DFT results

NbW2Pt3 [P4/mmm] by vdW-DF3-opt2 -> V/N 15.6 Å³ per atom